Relaxed structures from a DFT study of acetylacetone (enol) adsorbed on graphite(0001)

They can include metastable forms and reference structures, such as a clean host or a free molecule. Learned potentials proposed many of the starting structures, and made any amorphous part.

A slab (C155H8O2), relaxed in r2SCAN+rVV10 with the first 100 atoms held:
165
Lattice="12.2736 0 0 -6.1368 10.6293 0 0 0 28" pbc="T T F"
C 0 0 5
C 2.455 0 5
C 4.909 0 5
C 7.364 0 5
C 9.819 0 5
C 0 1.417 5
C 2.455 1.417 5
C 4.909 1.417 5
C 7.364 1.417 5
C 9.819 1.417 5
C -1.227 2.126 5
C 1.227 2.126 5
C 3.682 2.126 5
C 6.137 2.126 5
C 8.591 2.126 5
C -1.227 3.543 5
C 1.227 3.543 5
C 3.682 3.543 5
C 6.137 3.543 5
C 8.591 3.543 5
C -2.455 4.252 5
C 0 4.252 5
C 2.455 4.252 5
C 4.909 4.252 5
C 7.364 4.252 5
C -2.455 5.669 5
C 0 5.669 5
C 2.455 5.669 5
C 4.909 5.669 5
C 7.364 5.669 5
C -3.682 6.378 5
C -1.227 6.378 5
C 1.227 6.378 5
C 3.682 6.378 5
C 6.137 6.378 5
C -3.682 7.795 5
C -1.227 7.795 5
C 1.227 7.795 5
C 3.682 7.795 5
C 6.137 7.795 5
C -4.909 8.503 5
C -2.455 8.503 5
C 0 8.503 5
C 2.455 8.503 5
C 4.909 8.503 5
C -4.909 9.921 5
C -2.455 9.921 5
C 0 9.921 5
C 2.455 9.921 5
C 4.909 9.921 5
C 0 0 8.342
C 2.455 0 8.342
C 4.909 0 8.342
C 7.364 0 8.342
C 9.819 0 8.342
C 1.227 0.709 8.342
C 3.682 0.709 8.342
C 6.137 0.709 8.342
C 8.591 0.709 8.342
C 11.046 0.709 8.342
C -1.227 2.126 8.342
C 1.227 2.126 8.342
C 3.682 2.126 8.342
C 6.137 2.126 8.342
C 8.591 2.126 8.342
C 0 2.834 8.342
C 2.455 2.834 8.342
C 4.909 2.834 8.342
C 7.364 2.834 8.342
C 9.819 2.834 8.342
C -2.455 4.252 8.342
C 0 4.252 8.342
C 2.455 4.252 8.342
C 4.909 4.252 8.342
C 7.364 4.252 8.342
C -1.227 4.96 8.342
C 1.227 4.96 8.342
C 3.682 4.96 8.342
C 6.137 4.96 8.342
C 8.591 4.96 8.342
C -3.682 6.378 8.342
C -1.227 6.378 8.342
C 1.227 6.378 8.342
C 3.682 6.378 8.342
C 6.137 6.378 8.342
C -2.455 7.086 8.342
C 0 7.086 8.342
C 2.455 7.086 8.342
C 4.909 7.086 8.342
C 7.364 7.086 8.342
C -4.909 8.503 8.342
C -2.455 8.503 8.342
C 0 8.503 8.342
C 2.455 8.503 8.342
C 4.909 8.503 8.342
C -3.682 9.212 8.342
C -1.227 9.212 8.342
C 1.227 9.212 8.342
C 3.682 9.212 8.342
C 6.137 9.212 8.342
C 0.101 0.009 11.69
C 2.556 0.01 11.696
C 5.011 0.01 11.705
C 7.466 0.01 11.692
C 9.921 0.009 11.689
C 0.102 1.427 11.7
C 2.556 1.428 11.699
C 5.011 1.428 11.705
C 7.466 1.427 11.699
C 9.921 1.427 11.7
C -1.126 2.136 11.707
C 1.329 2.136 11.703
C 3.784 2.136 11.706
C 6.239 2.136 11.707
C 8.694 2.136 11.705
C -1.126 3.553 11.715
C 1.329 3.554 11.713
C 3.784 3.554 11.712
C 6.238 3.554 11.712
C 8.693 3.554 11.714
C -2.353 4.262 11.717
C 0.102 4.262 11.717
C 2.557 4.263 11.714
C 5.011 4.263 11.714
C 7.466 4.262 11.715
C -2.353 5.68 11.718
C 0.102 5.68 11.718
C 2.557 5.68 11.714
C 5.011 5.68 11.712
C 7.466 5.68 11.715
C -3.581 6.388 11.715
C -1.126 6.388 11.718
C 1.329 6.388 11.714
C 3.784 6.389 11.708
C 6.238 6.388 11.71
C -3.581 7.805 11.709
C -1.126 7.805 11.714
C 1.33 7.805 11.708
C 3.784 7.805 11.697
C 6.238 7.805 11.701
C -4.808 8.514 11.7
C -2.353 8.514 11.71
C 0.102 8.514 11.709
C 2.557 8.513 11.696
C 5.011 8.513 11.693
C -4.808 9.93 11.693
C -2.353 9.931 11.704
C 0.102 9.931 11.702
C 2.557 9.93 11.688
C 5.011 9.93 11.687
H 1.829 0.59 14.315
H 8.279 0.854 14.508
H 1.597 9.784 14.639
O 3.916 8.825 14.765
H 5.425 8.817 14.769
O 6.347 9.273 14.827
C 3.697 10.05 14.923
C 10.904 0.36 15.032
C 2.28 10.535 15.031
C 6.068 10.549 14.983
C 1.117 0.805 15.114
H 0.838 1.856 15.085
H 10.697 1.414 15.151
H 8.18 0.078 16.085
H 1.624 0.594 16.059

A slab (C155H8O2), relaxed in r2SCAN+rVV10 with the first 100 atoms held:
165
Lattice="12.2736 0 0 -6.1368 10.6293 0 0 0 28" pbc="T T F"
C 0 0 5
C 2.455 0 5
C 4.909 0 5
C 7.364 0 5
C 9.819 0 5
C 0 1.417 5
C 2.455 1.417 5
C 4.909 1.417 5
C 7.364 1.417 5
C 9.819 1.417 5
C -1.227 2.126 5
C 1.227 2.126 5
C 3.682 2.126 5
C 6.137 2.126 5
C 8.591 2.126 5
C -1.227 3.543 5
C 1.227 3.543 5
C 3.682 3.543 5
C 6.137 3.543 5
C 8.591 3.543 5
C -2.455 4.252 5
C 0 4.252 5
C 2.455 4.252 5
C 4.909 4.252 5
C 7.364 4.252 5
C -2.455 5.669 5
C 0 5.669 5
C 2.455 5.669 5
C 4.909 5.669 5
C 7.364 5.669 5
C -3.682 6.378 5
C -1.227 6.378 5
C 1.227 6.378 5
C 3.682 6.378 5
C 6.137 6.378 5
C -3.682 7.795 5
C -1.227 7.795 5
C 1.227 7.795 5
C 3.682 7.795 5
C 6.137 7.795 5
C -4.909 8.503 5
C -2.455 8.503 5
C 0 8.503 5
C 2.455 8.503 5
C 4.909 8.503 5
C -4.909 9.921 5
C -2.455 9.921 5
C 0 9.921 5
C 2.455 9.921 5
C 4.909 9.921 5
C 0 0 8.342
C 2.455 0 8.342
C 4.909 0 8.342
C 7.364 0 8.342
C 9.819 0 8.342
C 1.227 0.709 8.342
C 3.682 0.709 8.342
C 6.137 0.709 8.342
C 8.591 0.709 8.342
C 11.046 0.709 8.342
C -1.227 2.126 8.342
C 1.227 2.126 8.342
C 3.682 2.126 8.342
C 6.137 2.126 8.342
C 8.591 2.126 8.342
C 0 2.834 8.342
C 2.455 2.834 8.342
C 4.909 2.834 8.342
C 7.364 2.834 8.342
C 9.819 2.834 8.342
C -2.455 4.252 8.342
C 0 4.252 8.342
C 2.455 4.252 8.342
C 4.909 4.252 8.342
C 7.364 4.252 8.342
C -1.227 4.96 8.342
C 1.227 4.96 8.342
C 3.682 4.96 8.342
C 6.137 4.96 8.342
C 8.591 4.96 8.342
C -3.682 6.378 8.342
C -1.227 6.378 8.342
C 1.227 6.378 8.342
C 3.682 6.378 8.342
C 6.137 6.378 8.342
C -2.455 7.086 8.342
C 0 7.086 8.342
C 2.455 7.086 8.342
C 4.909 7.086 8.342
C 7.364 7.086 8.342
C -4.909 8.503 8.342
C -2.455 8.503 8.342
C 0 8.503 8.342
C 2.455 8.503 8.342
C 4.909 8.503 8.342
C -3.682 9.212 8.342
C -1.227 9.212 8.342
C 1.227 9.212 8.342
C 3.682 9.212 8.342
C 6.137 9.212 8.342
C 0.036 0.04 11.698
C 2.492 0.04 11.714
C 4.947 0.04 11.716
C 7.402 0.04 11.704
C 9.855 0.04 11.689
C 0.037 1.457 11.705
C 2.492 1.458 11.717
C 4.947 1.458 11.717
C 7.401 1.457 11.704
C 9.855 1.457 11.693
C -1.191 2.166 11.7
C 1.264 2.166 11.715
C 3.72 2.166 11.719
C 6.175 2.166 11.712
C 8.628 2.165 11.697
C -1.19 3.583 11.703
C 1.265 3.583 11.717
C 3.719 3.583 11.719
C 6.174 3.583 11.712
C 8.628 3.583 11.7
C -2.418 4.292 11.701
C 0.037 4.292 11.712
C 2.492 4.292 11.718
C 4.947 4.292 11.715
C 7.401 4.292 11.707
C -2.417 5.709 11.707
C 0.038 5.71 11.714
C 2.492 5.71 11.715
C 4.946 5.71 11.709
C 7.401 5.709 11.706
C -3.645 6.418 11.706
C -1.19 6.418 11.712
C 1.265 6.418 11.714
C 3.719 6.419 11.708
C 6.174 6.418 11.702
C -3.645 7.835 11.707
C -1.19 7.835 11.715
C 1.265 7.836 11.71
C 3.719 7.836 11.696
C 6.173 7.835 11.691
C -4.873 8.543 11.698
C -2.417 8.544 11.713
C 0.038 8.544 11.714
C 2.492 8.544 11.699
C 4.946 8.544 11.687
C -4.873 9.961 11.704
C -2.417 9.961 11.715
C 0.038 9.961 11.713
C 2.492 9.961 11.696
C 4.946 9.961 11.688
H 9.664 3.231 14.305
H 6.536 8.882 14.526
H 5.301 7.59 14.616
O 8.713 0.882 14.843
O 3.345 9.163 14.774
H 2.616 10.483 14.783
C 4.527 9.555 14.924
C 10.978 0.316 15.029
C 9.969 1.248 14.988
C 5.629 8.542 15.029
H -0.27 0.638 15.14
C 10.18 2.712 15.115
H -1.037 2.968 15.1
H 9.737 3.063 16.051
H 5.875 8.395 16.085

A slab (C155H8O2), relaxed in r2SCAN+rVV10 with the first 100 atoms held:
165
Lattice="12.2736 0 0 -6.1368 10.6293 0 0 0 28" pbc="T T F"
C 0 0 5
C 2.455 0 5
C 4.909 0 5
C 7.364 0 5
C 9.819 0 5
C 0 1.417 5
C 2.455 1.417 5
C 4.909 1.417 5
C 7.364 1.417 5
C 9.819 1.417 5
C -1.227 2.126 5
C 1.227 2.126 5
C 3.682 2.126 5
C 6.137 2.126 5
C 8.591 2.126 5
C -1.227 3.543 5
C 1.227 3.543 5
C 3.682 3.543 5
C 6.137 3.543 5
C 8.591 3.543 5
C -2.455 4.252 5
C 0 4.252 5
C 2.455 4.252 5
C 4.909 4.252 5
C 7.364 4.252 5
C -2.455 5.669 5
C 0 5.669 5
C 2.455 5.669 5
C 4.909 5.669 5
C 7.364 5.669 5
C -3.682 6.378 5
C -1.227 6.378 5
C 1.227 6.378 5
C 3.682 6.378 5
C 6.137 6.378 5
C -3.682 7.795 5
C -1.227 7.795 5
C 1.227 7.795 5
C 3.682 7.795 5
C 6.137 7.795 5
C -4.909 8.503 5
C -2.455 8.503 5
C 0 8.503 5
C 2.455 8.503 5
C 4.909 8.503 5
C -4.909 9.921 5
C -2.455 9.921 5
C 0 9.921 5
C 2.455 9.921 5
C 4.909 9.921 5
C 0 0 8.342
C 2.455 0 8.342
C 4.909 0 8.342
C 7.364 0 8.342
C 9.819 0 8.342
C 1.227 0.709 8.342
C 3.682 0.709 8.342
C 6.137 0.709 8.342
C 8.591 0.709 8.342
C 11.046 0.709 8.342
C -1.227 2.126 8.342
C 1.227 2.126 8.342
C 3.682 2.126 8.342
C 6.137 2.126 8.342
C 8.591 2.126 8.342
C 0 2.834 8.342
C 2.455 2.834 8.342
C 4.909 2.834 8.342
C 7.364 2.834 8.342
C 9.819 2.834 8.342
C -2.455 4.252 8.342
C 0 4.252 8.342
C 2.455 4.252 8.342
C 4.909 4.252 8.342
C 7.364 4.252 8.342
C -1.227 4.96 8.342
C 1.227 4.96 8.342
C 3.682 4.96 8.342
C 6.137 4.96 8.342
C 8.591 4.96 8.342
C -3.682 6.378 8.342
C -1.227 6.378 8.342
C 1.227 6.378 8.342
C 3.682 6.378 8.342
C 6.137 6.378 8.342
C -2.455 7.086 8.342
C 0 7.086 8.342
C 2.455 7.086 8.342
C 4.909 7.086 8.342
C 7.364 7.086 8.342
C -4.909 8.503 8.342
C -2.455 8.503 8.342
C 0 8.503 8.342
C 2.455 8.503 8.342
C 4.909 8.503 8.342
C -3.682 9.212 8.342
C -1.227 9.212 8.342
C 1.227 9.212 8.342
C 3.682 9.212 8.342
C 6.137 9.212 8.342
C 0.091 1.407 11.694
C 2.546 1.407 11.71
C 5.001 1.408 11.72
C 7.456 1.407 11.716
C 9.91 1.407 11.702
C -1.137 2.115 11.696
C 1.318 2.116 11.704
C 3.773 2.116 11.718
C 6.229 2.116 11.72
C 8.684 2.116 11.711
C -1.136 3.533 11.701
C 1.319 3.533 11.707
C 3.774 3.534 11.72
C 6.228 3.534 11.719
C 8.683 3.533 11.712
C -2.364 4.242 11.707
C 0.091 4.242 11.703
C 2.546 4.242 11.716
C 5.001 4.242 11.72
C 7.456 4.242 11.715
C -2.363 5.659 11.707
C 0.092 5.659 11.71
C 2.547 5.66 11.716
C 5.001 5.66 11.715
C 7.455 5.66 11.709
C -3.591 6.368 11.702
C -1.136 6.368 11.708
C 1.319 6.368 11.714
C 3.774 6.369 11.714
C 6.228 6.369 11.707
C -3.591 7.785 11.693
C -1.136 7.785 11.709
C 1.319 7.786 11.715
C 3.774 7.786 11.708
C 6.227 7.786 11.694
C -4.819 8.494 11.687
C -2.364 8.493 11.701
C 0.092 8.494 11.714
C 2.547 8.494 11.713
C 5.001 8.494 11.696
C -4.819 9.911 11.689
C -2.364 9.911 11.708
C 0.092 9.911 11.717
C 2.547 9.911 11.711
C 5.001 9.911 11.692
C -6.046 10.619 11.688
C -3.592 10.619 11.702
C -1.136 10.62 11.716
C 1.319 10.62 11.716
C 3.774 10.62 11.701
H -0.214 3.138 14.305
H 7.78 7.528 14.598
H -3.277 8.84 14.551
O 11.129 0.776 14.835
O 5.796 9.067 14.764
H 5.047 10.378 14.772
C -5.303 9.477 14.925
C 1.127 0.241 15.039
C 0.105 1.159 14.993
C -4.187 8.478 15.032
C 0.29 2.626 15.127
H 1.344 2.898 15.137
H 2.147 0.578 15.16
H -0.181 2.968 16.052
H -3.959 8.318 16.09

A slab (C150), relaxed in r2SCAN+rVV10 with the first 100 atoms held:
150
Lattice="12.2736 0 0 -6.1368 10.6293 0 0 0 24" pbc="T T F"
C 0 0 5
C 2.455 0 5
C 4.909 0 5
C 7.364 0 5
C 9.819 0 5
C 0 1.417 5
C 2.455 1.417 5
C 4.909 1.417 5
C 7.364 1.417 5
C 9.819 1.417 5
C -1.227 2.126 5
C 1.227 2.126 5
C 3.682 2.126 5
C 6.137 2.126 5
C 8.591 2.126 5
C -1.227 3.543 5
C 1.227 3.543 5
C 3.682 3.543 5
C 6.137 3.543 5
C 8.591 3.543 5
C -2.455 4.252 5
C 0 4.252 5
C 2.455 4.252 5
C 4.909 4.252 5
C 7.364 4.252 5
C -2.455 5.669 5
C 0 5.669 5
C 2.455 5.669 5
C 4.909 5.669 5
C 7.364 5.669 5
C -3.682 6.378 5
C -1.227 6.378 5
C 1.227 6.378 5
C 3.682 6.378 5
C 6.137 6.378 5
C -3.682 7.795 5
C -1.227 7.795 5
C 1.227 7.795 5
C 3.682 7.795 5
C 6.137 7.795 5
C -4.909 8.503 5
C -2.455 8.503 5
C 0 8.503 5
C 2.455 8.503 5
C 4.909 8.503 5
C -4.909 9.921 5
C -2.455 9.921 5
C 0 9.921 5
C 2.455 9.921 5
C 4.909 9.921 5
C 0 0 8.342
C 2.455 0 8.342
C 4.909 0 8.342
C 7.364 0 8.342
C 9.819 0 8.342
C 1.227 0.709 8.342
C 3.682 0.709 8.342
C 6.137 0.709 8.342
C 8.591 0.709 8.342
C 11.046 0.709 8.342
C -1.227 2.126 8.342
C 1.227 2.126 8.342
C 3.682 2.126 8.342
C 6.137 2.126 8.342
C 8.591 2.126 8.342
C 0 2.834 8.342
C 2.455 2.834 8.342
C 4.909 2.834 8.342
C 7.364 2.834 8.342
C 9.819 2.834 8.342
C -2.455 4.252 8.342
C 0 4.252 8.342
C 2.455 4.252 8.342
C 4.909 4.252 8.342
C 7.364 4.252 8.342
C -1.227 4.96 8.342
C 1.227 4.96 8.342
C 3.682 4.96 8.342
C 6.137 4.96 8.342
C 8.591 4.96 8.342
C -3.682 6.378 8.342
C -1.227 6.378 8.342
C 1.227 6.378 8.342
C 3.682 6.378 8.342
C 6.137 6.378 8.342
C -2.455 7.086 8.342
C 0 7.086 8.342
C 2.455 7.086 8.342
C 4.909 7.086 8.342
C 7.364 7.086 8.342
C -4.909 8.503 8.342
C -2.455 8.503 8.342
C 0 8.503 8.342
C 2.455 8.503 8.342
C 4.909 8.503 8.342
C -3.682 9.212 8.342
C -1.227 9.212 8.342
C 1.227 9.212 8.342
C 3.682 9.212 8.342
C 6.137 9.212 8.342
C 0.02 1.361 11.705
C 2.474 1.361 11.706
C 4.929 1.361 11.706
C 7.384 1.361 11.705
C 9.838 1.361 11.705
C 1.247 2.069 11.705
C 3.702 2.069 11.706
C 6.156 2.069 11.706
C 8.611 2.069 11.705
C 11.066 2.069 11.705
C -1.208 3.487 11.705
C 1.247 3.487 11.706
C 3.702 3.487 11.706
C 6.156 3.487 11.706
C 8.611 3.487 11.705
C 0.02 4.195 11.706
C 2.474 4.195 11.706
C 4.929 4.195 11.706
C 7.384 4.195 11.705
C 9.838 4.195 11.705
C -2.435 5.612 11.705
C 0.019 5.612 11.706
C 2.474 5.613 11.706
C 4.929 5.613 11.705
C 7.384 5.613 11.705
C -1.208 6.321 11.706
C 1.247 6.321 11.706
C 3.702 6.321 11.705
C 6.156 6.321 11.705
C 8.611 6.321 11.705
C -3.663 7.738 11.705
C -1.208 7.738 11.706
C 1.247 7.738 11.705
C 3.702 7.738 11.705
C 6.156 7.738 11.705
C -2.435 8.447 11.706
C 0.019 8.447 11.706
C 2.474 8.447 11.705
C 4.929 8.447 11.705
C 7.384 8.447 11.705
C -4.89 9.864 11.705
C -2.435 9.864 11.706
C 0.019 9.864 11.706
C 2.474 9.864 11.705
C 4.929 9.864 11.704
C -3.663 10.573 11.706
C -1.208 10.573 11.706
C 1.247 10.573 11.705
C 3.702 10.573 11.704
C 6.156 10.573 11.705
